Calculated properties

free-standing brookite TiO2(010) slab with 2 cation layers, indices in the a, b, c = 9.2, 5.4, 5.1 Å setting, adsorbate-free by r²SCAN+rVV10 (remark: not checked against measurements; the film left that phase as it relaxed, and what it became depends on the search; these methods wrongly put other TiO2 phases below rutile) => formation energy from the bulk rutile polymorph (P42/mnm) 797.5 meV per cation